DFT-r2SCAN run on VRuP [Pnma] finished: E_f = -0.8 eV atom⁻¹
DFT-r2SCAN run on Li2AuGe [No. 216] finished: E_f = -0.5 eV atom⁻¹